DFT results

[PBEsol ΔSCF on r2SCAN+rVV10 geometries] clean m-ZrO2(-111), surface Zr atom (bonded to 6 O, and to 2 Br of the adsorbate; 1.3 Å below the adsorbate-free surface's top heavy atom) beside reacted Br2 (split into Br (on Zr) and Br (on O and Zr)), adsorbed at an areal density of 0.75/nm² (remark: its lab check passed, but had no case like this; its calibration, in a metal, may not carry over; other products may be lower; less sure for a transition metal in a compound): Zr 3d5/2 binding energy (referenced to the vacuum level of the adsorbate-free surface, calibrated to one measured line) = 186.43 eV